First-principles data

Crystal  Symmetry  System  Theory  Magnetic moment [μB per atom]
MnCN2  P-6m2, #187  fixed FeCN2 cell  DFT (LDA)  0.00
RuAu2Br6  R-3, #148  fixed Ag2RuBr6 cell  TM  0.20